Simulation summary

[PBEsol] hexagonal UAu2 (10-10) surface in P6/mmm, hexagonal, 12.4 Å thick (remark: not the ground state): E_surf = 1.70 J/m2
[r²SCAN+D4] rhombohedral CdInPSe (11-20) surface in R3m, rhombohedral, 4.2 Å thick: E_surf = 0.52 J/m2
[PBEsol] TiIrP in P-62m, (10-10) surface, 10.7 Å film: E_surf = 2.49 J/m2
[PBEsol] B19 WIr (001) surface, 14.4 Å thick: E_surf = 2.86 J/m2
[vdW-DF2] hexagonal Mn3Ni (10-10) surface in P63/mmc, hexagonal, 8.5 Å thick (remark: doubtful: it includes the strain energy of another functional's geometry): E_surf = 2.11 J/m2
[r2SCAN] hexagonal VCoSi (11-20) surface in P63mc, hexagonal, 5.8 Å thick: E_surf = 2.80 J/m2
[mBEEF] orthorhombic HfCoAl2 (001) surface in Cmcm, orthorhombic, 9.9 Å thick (remark: doubtful: it includes the strain energy of another functional's geometry): E_surf = 2.20 J/m2
[r2SCAN] Cu2CdSiS2Se2 in Fmm2, (110) surface, 13.9 Å film: E_surf = 0.64 J/m2